First-principles data

Within r2SCAN ΔSCF, the complex formed by N at the O position and Y at the Hf position in ordered Hf0.5Zr0.5O2 [Pc, #7] (polar orthorhombic phase, Hf and Zr in alternate (001) planes, charge +2, on the O site with 2 Zr at 2.04 to 2.16 Å and 1 Hf at 2.13 Å, atom: Y with 7 O at 2.14 to 2.98 Å, part of the defect) (remark: such values missed their lab check, which had only other elements) is found to have an Y 3d core-level binding energy shift relative to substitutional Y on the Hf site in charge state -1 of 0.73 eV, an initial-state component of the Y 3d XPS chemical shift, referenced to yttrium substituting for hafnium in the -1 charge state of 0.76 eV and a final-state component of the Y 3d CLS (vs. Y_Hf with q = -1) of -0.03 eV.

The complex formed by Al at the Ge position and Y at the Ge position in quartz-type GeO2 (charge 0, atom: Y with 7 O at 2.05 to 2.64 Å, part of the defect) was studied in PBEsol ΔSCF on r2SCAN geometries (remark: such values missed their lab check, which had only other elements), where its Y 3d core-level binding energy shift relative to substitutional Y on the Ge site in charge state -1 equals 1.42 eV.

Within PBEsol ΔSCF on r2SCAN geometries, Hf at the Y position in C-type Y2O3 (charge -1, on the Y site with 6 O at 2.25 to 2.33 Å, atom: Y with 6 O at 2.24 to 2.46 Å, 3.5 Å from the defect) (remark: such values missed their lab check, which had only other elements) is found to have an Y 3d binding energy shift with respect to the corresponding site in the pristine bulk of -0.91 eV and an Y 3d binding energy minus its site-averaged value in the defect-free lattice of -0.93 eV.

Lu on Hf's site next to Y on Hf's site in monoclinic HfO2 [P21/c] (charge 0, atom: Y with 7 O at 2.16 to 3.02 Å, part of the defect) was studied in r2SCAN ΔSCF (remark: such values missed their lab check, which had only other elements), where its Y 3d core-level binding energy shift relative to substitutional Y on the Hf site in charge state -1 equals 0.53 eV, its initial-state component of the Y 3d XPS chemical shift, referenced to yttrium substituting for hafnium in the -1 charge state equals 0.56 eV and its final-state component of the Y 3d CLS (vs. Y_Hf with q = -1) equals -0.03 eV.

Within HSE06 ΔSCF on r2SCAN geometries, Y on Al's site next to interstitial O in alpha-Al2O3 [R-3c] (charge 0, atom: Y with 7 O at 2.08 to 2.36 Å, part of the defect) (remark: such values missed their lab check, which had only other elements) is found to have an Y 3d core-level binding energy shift relative to substitutional Y on the Al site in charge state 0 of -0.14 eV.

The complex formed by Y at the La position and a H interstitial defect in hexagonal La2O3 (charge -1, atom: Y with 7 O at 2.20 to 2.85 Å, part of the defect) was studied in r2SCAN ΔSCF (remark: such values missed their lab check, which had only other elements), where its Y 3d core-level binding energy shift relative to substitutional Y on the La site in charge state 0 equals -0.21 eV, its initial-state component of the Y 3d XPS chemical shift, referenced to yttrium substituting for lanthanum in the 0 charge state equals -0.22 eV and its final-state component of the Y 3d CLS (vs. Y_La with q = 0) equals 0.01 eV.

Within HSE06 ΔSCF on r2SCAN geometries, the complex formed by Y at the Zr position and Y at the Zr position in monoclinic ZrO2 (charge 0, atom: Y with 6 O at 2.16 to 2.31 Å, part of the defect) (remark: such values missed their lab check, which had only other elements) is found to have an Y 3d core-level binding energy shift relative to substitutional Y on the Zr site in charge state -1 of 0.48 eV.

Within r2SCAN ΔSCF, the complex formed by Ge at the Al position and Y at the Al position in wurtzite AlN (charge +1, atom: Y with 5 N at 2.14 to 2.90 Å, part of the defect) (remark: such values missed their lab check, which had only other elements) is found to have an Y 3d core-level binding energy shift relative to substitutional Y on the Al site in charge state 0 of 0.57 eV, an initial-state component of the Y 3d XPS chemical shift, referenced to yttrium substituting for aluminum in the 0 charge state of 0.57 eV and a final-state component of the Y 3d CLS (vs. Y_Al with q = 0) of 0.00 eV.